Calculated properties

With HSE06 + SOC, we obtain for electrons as charge carriers in C12H2AgBr2N4 [#2] a Seebeck coefficient (1e+18 cm⁻³ doping, 300 K) of -621 uV/K, a Seebeck coefficient (1e+19 cm⁻³ doping, 300 K) of -423 uV/K, a Seebeck coefficient (1e+20 cm⁻³ doping, 300 K) of -229 uV/K and a Seebeck coefficient (1e+21 cm⁻³ doping, 300 K) of -47 uV/K.

Calculations on electrons as charge carriers in Sr2Ta2O7 (strontium pyrotantalate) [#227] with r2SCAN + SOC yield a Seebeck coefficient (1e+18 cm⁻³ doping, 300 K) of -550 uV/K, a Seebeck coefficient (1e+19 cm⁻³ doping, 300 K) of -354 uV/K, a Seebeck coefficient (1e+20 cm⁻³ doping, 300 K) of -178 uV/K and a Seebeck coefficient (1e+21 cm⁻³ doping, 300 K) of -73 uV/K.

With r2SCAN + SOC, we obtain for mobile holes (h⁺) in Sc2GeO5 [#15] (remark: The holes are so heavy that they may hop rather than move in bands, which the calculation assumes) a Seebeck coefficient (1e+18 cm⁻³ doping, 300 K) of 734 uV/K, a Seebeck coefficient (1e+19 cm⁻³ doping, 300 K) of 535 uV/K, a Seebeck coefficient (1e+20 cm⁻³ doping, 300 K) of 336 uV/K and a Seebeck coefficient (1e+21 cm⁻³ doping, 300 K) of 131 uV/K.

Calculations on electrons in Hg(OH)F [P212121] with HSE06 + SOC yield a Seebeck coefficient (1e+18 cm⁻³ doping, 300 K) of -415 uV/K, a Seebeck coefficient (1e+19 cm⁻³ doping, 300 K) of -224 uV/K and a Seebeck coefficient (1e+20 cm⁻³ doping, 300 K) of -74 uV/K.

Calculations on electrons as charge carriers in D024 Pt3Ti [#194] with r2SCAN + SOC (remark: The undoped crystal's own electrons and holes change the coefficient by 10 μV/K or more up to 10²¹ per cm³ at 300 K, up to 10²¹ at 600 K and up to 10²¹ at 900 K, and the second set's often at heavier doping and lower temperature too. Those values, of which some even have their sign reversed, hang on the overlap, and on giving electrons and holes the same relaxation time. HSE06 gives these bands no gap) yield a Seebeck coefficient (1e+18 cm⁻³ doping, 300 K) of -8 uV/K, a Seebeck coefficient (1e+19 cm⁻³ doping, 300 K) of -8 uV/K, a Seebeck coefficient (1e+20 cm⁻³ doping, 300 K) of -13 uV/K and a Seebeck coefficient (1e+21 cm⁻³ doping, 300 K) of -33 uV/K.

Calculations on electrons in YI3 [R-3] with HSE06 + SOC yield a Seebeck coefficient (1e+18 cm⁻³ doping, 300 K) of -702 uV/K, a Seebeck coefficient (1e+19 cm⁻³ doping, 300 K) of -503 uV/K, a Seebeck coefficient (1e+20 cm⁻³ doping, 300 K) of -305 uV/K and a Seebeck coefficient (1e+21 cm⁻³ doping, 300 K) of -112 uV/K.

With r2SCAN + SOC, we obtain for mobile holes (h⁺) in BiSrO2I [#63] a Seebeck coefficient (1e+18 cm⁻³ doping, 300 K) of 655 uV/K, a Seebeck coefficient (1e+19 cm⁻³ doping, 300 K) of 457 uV/K, a Seebeck coefficient (1e+20 cm⁻³ doping, 300 K) of 263 uV/K and a Seebeck coefficient (1e+21 cm⁻³ doping, 300 K) of 102 uV/K.

Calculations on mobile holes (h⁺) in BaTi6O13 (barium hexatitanate) [#2] with r2SCAN + SOC yield a Seebeck coefficient (1e+18 cm⁻³ doping, 300 K) of 648 uV/K, a Seebeck coefficient (1e+19 cm⁻³ doping, 300 K) of 451 uV/K, a Seebeck coefficient (1e+20 cm⁻³ doping, 300 K) of 258 uV/K and a Seebeck coefficient (1e+21 cm⁻³ doping, 300 K) of 101 uV/K.

With HSE06 + SOC, we obtain for electrons as charge carriers in ordered GeSe0.5S0.5 [#160] a Seebeck coefficient (1e+18 cm⁻³ doping, 300 K) of -512 uV/K, a Seebeck coefficient (1e+19 cm⁻³ doping, 300 K) of -317 uV/K, a Seebeck coefficient (1e+20 cm⁻³ doping, 300 K) of -144 uV/K and a Seebeck coefficient (1e+21 cm⁻³ doping, 300 K) of -36 uV/K.

With r2SCAN + SOC, we obtain for electrons as charge carriers in SnAg2SiTe4 [#42] (remark: The undoped crystal's own electrons and holes change the coefficient by 10 μV/K or more up to 10¹⁸ per cm³ at 600 K and up to 10¹⁹ at 900 K, and the second set's often at heavier doping and lower temperature too. Those values hang on the gap, and on giving electrons and holes the same relaxation time. r2SCAN usually makes a gap too narrow. HSE06 gives these bands a gap of 0.70 eV) a Seebeck coefficient (1e+18 cm⁻³ doping, 300 K) of -306 uV/K, a Seebeck coefficient (1e+19 cm⁻³ doping, 300 K) of -133 uV/K, a Seebeck coefficient (1e+20 cm⁻³ doping, 300 K) of -46 uV/K and a Seebeck coefficient (1e+21 cm⁻³ doping, 300 K) of -65 uV/K.

With r2SCAN + SOC, we obtain for mobile holes (h⁺) in Rh4MgCu2S8 [#166] (remark: The undoped crystal's own electrons and holes change the coefficient by 10 μV/K or more up to 10¹⁸ per cm³ at 300 K, up to 10²⁰ at 600 K and up to 10²¹ at 900 K, and the second set's often at heavier doping and lower temperature too. Those values, of which some even have their sign reversed, hang on the gap, and on giving electrons and holes the same relaxation time. r2SCAN usually makes a gap too narrow. HSE06 gives these bands a gap of 0.98 eV) a Seebeck coefficient (1e+18 cm⁻³ doping, 300 K) of 575 uV/K, a Seebeck coefficient (1e+19 cm⁻³ doping, 300 K) of 513 uV/K, a Seebeck coefficient (1e+20 cm⁻³ doping, 300 K) of 316 uV/K and a Seebeck coefficient (1e+21 cm⁻³ doping, 300 K) of 121 uV/K.

Calculations on mobile holes (h⁺) in CuGeAsS [#160] with r2SCAN + SOC (remark: The undoped crystal's own electrons and holes change the coefficient by 10 μV/K or more up to 10²⁰ per cm³ at 300 K, up to 10²⁰ at 600 K and up to 10²¹ at 900 K, and the second set's often at heavier doping and lower temperature too. Those values, of which some even have their sign reversed, hang on the overlap, and on giving electrons and holes the same relaxation time. r2SCAN can close a real gap. HSE06 gives these bands a gap of 0.40 eV) yield a Seebeck coefficient (1e+18 cm⁻³ doping, 300 K) of -68 uV/K, a Seebeck coefficient (1e+19 cm⁻³ doping, 300 K) of -51 uV/K, a Seebeck coefficient (1e+20 cm⁻³ doping, 300 K) of 83 uV/K and a Seebeck coefficient (1e+21 cm⁻³ doping, 300 K) of 38 uV/K.

With HSE06 + SOC, we obtain for electrons as charge carriers in ScCuCaSe3 [#11] a Seebeck coefficient (1e+18 cm⁻³ doping, 300 K) of -488 uV/K, a Seebeck coefficient (1e+19 cm⁻³ doping, 300 K) of -291 uV/K, a Seebeck coefficient (1e+20 cm⁻³ doping, 300 K) of -104 uV/K and a Seebeck coefficient (1e+21 cm⁻³ doping, 300 K) of -18 uV/K.

Calculations on holes in SrCuSbTe3 [P21/m] with HSE06 + SOC yield a Seebeck coefficient (1e+18 cm⁻³ doping, 300 K) of 601 uV/K, a Seebeck coefficient (1e+19 cm⁻³ doping, 300 K) of 403 uV/K, a Seebeck coefficient (1e+20 cm⁻³ doping, 300 K) of 202 uV/K and a Seebeck coefficient (1e+21 cm⁻³ doping, 300 K) of 16 uV/K.

Calculations on mobile holes (h⁺) in orthorhombic TiY2O5 with HSE06 + SOC yield a Seebeck coefficient (1e+18 cm⁻³ doping, 300 K) of 700 uV/K, a Seebeck coefficient (1e+19 cm⁻³ doping, 300 K) of 501 uV/K, a Seebeck coefficient (1e+20 cm⁻³ doping, 300 K) of 302 uV/K and a Seebeck coefficient (1e+21 cm⁻³ doping, 300 K) of 102 uV/K.

With HSE06 + SOC, we obtain for electrons as charge carriers in kesterite-type copper magnesium tin selenide a Seebeck coefficient (1e+18 cm⁻³ doping, 300 K) of -236 uV/K, a Seebeck coefficient (1e+19 cm⁻³ doping, 300 K) of -86 uV/K and a Seebeck coefficient (1e+20 cm⁻³ doping, 300 K) of -54 uV/K.

With r2SCAN + SOC, we obtain for mobile holes (h⁺) in ThB6 (thorium hexaboride) [#221] (remark: The undoped crystal's own electrons and holes change the coefficient by 10 μV/K or more up to 10²¹ per cm³ at 300 K, up to 10²¹ at 600 K and up to 10²¹ at 900 K, and the second set's often at heavier doping and lower temperature too. Those values, of which some even have their sign reversed, hang on the overlap, and on giving electrons and holes the same relaxation time. r2SCAN can close a real gap) a Seebeck coefficient (1e+18 cm⁻³ doping, 300 K) of -1 uV/K, a Seebeck coefficient (1e+19 cm⁻³ doping, 300 K) of -1 uV/K, a Seebeck coefficient (1e+20 cm⁻³ doping, 300 K) of -1 uV/K and a Seebeck coefficient (1e+21 cm⁻³ doping, 300 K) of -1 uV/K.

With r2SCAN + SOC, we obtain for electrons in CdGa2SnAs4 [I-42m] (remark: The undoped crystal's own electrons and holes change the coefficient by 10 μV/K or more up to 10¹⁸ per cm³ at 600 K and up to 10¹⁸ at 900 K, and the second set's often at heavier doping and lower temperature too. Those values hang on the gap, and on giving electrons and holes the same relaxation time. r2SCAN usually makes a gap too narrow. HSE06 gives these bands a gap of 0.57 eV) a Seebeck coefficient (1e+18 cm⁻³ doping, 300 K) of -89 uV/K and a Seebeck coefficient (1e+19 cm⁻³ doping, 300 K) of -35 uV/K.

With HSE06 + SOC, we obtain for electrons as charge carriers in InCuY2S4 [#63] a Seebeck coefficient (1e+18 cm⁻³ doping, 300 K) of -492 uV/K, a Seebeck coefficient (1e+19 cm⁻³ doping, 300 K) of -299 uV/K, a Seebeck coefficient (1e+20 cm⁻³ doping, 300 K) of -137 uV/K and a Seebeck coefficient (1e+21 cm⁻³ doping, 300 K) of -26 uV/K.

With r2SCAN + SOC, we obtain for mobile holes (h⁺) in cubic boron arsenide [#216] a Seebeck coefficient (1e+18 cm⁻³ doping, 300 K) of 426 uV/K, a Seebeck coefficient (1e+19 cm⁻³ doping, 300 K) of 237 uV/K, a Seebeck coefficient (1e+20 cm⁻³ doping, 300 K) of 96 uV/K and a Seebeck coefficient (1e+21 cm⁻³ doping, 300 K) of 31 uV/K.

Calculations on mobile holes (h⁺) in trigonal holmium trihydride with hybrid DFT (HSE06) yield a Seebeck coefficient (1e+18 cm⁻³ doping, 300 K) of 330 uV/K, a Seebeck coefficient (1e+19 cm⁻³ doping, 300 K) of 167 uV/K and a Seebeck coefficient (1e+20 cm⁻³ doping, 300 K) of 46 uV/K.

With HSE06 + SOC, we obtain for electrons as charge carriers in SiO2 (silicon dioxide) [#182] a Seebeck coefficient (1e+18 cm⁻³ doping, 300 K) of -420 uV/K, a Seebeck coefficient (1e+19 cm⁻³ doping, 300 K) of -228 uV/K and a Seebeck coefficient (1e+20 cm⁻³ doping, 300 K) of -77 uV/K.

Calculations on electrons as charge carriers in Rb2UO2Cl4·2H2O [#2] with HSE06 + SOC (remark: The electrons are so heavy that they may hop rather than move in bands, which the calculation assumes) yield a Seebeck coefficient (1e+18 cm⁻³ doping, 300 K) of -754 uV/K, a Seebeck coefficient (1e+19 cm⁻³ doping, 300 K) of -555 uV/K, a Seebeck coefficient (1e+20 cm⁻³ doping, 300 K) of -356 uV/K and a Seebeck coefficient (1e+21 cm⁻³ doping, 300 K) of -145 uV/K.

With HSE06 + SOC, we obtain for mobile holes (h⁺) in SnZnSr [#194] a Seebeck coefficient (1e+18 cm⁻³ doping, 300 K) of -28 uV/K, a Seebeck coefficient (1e+19 cm⁻³ doping, 300 K) of -25 uV/K and a Seebeck coefficient (1e+20 cm⁻³ doping, 300 K) of 13 uV/K.